Ge, Au_Ge, at the measured lattice, charge 0, spin 1/2, about Cs symmetry, nucleus: Ge with 4 Ge at 2.45 to 2.49 Å, 4.55 Å from the atom with the most spin, mean of 2 alike
functional: DD-PBE0 on HSE06 geometries
remark: sensitive to the k-mesh; rough, as it's sensitive to the k-mesh; the isotropic part lacks core polarization
isotropic ⁷³Ge hyperfine constant: -3.92 MHz
anisotropic ⁷³Ge hyperfine coupling constant b (A∥ = a + 2b): -0.95 MHz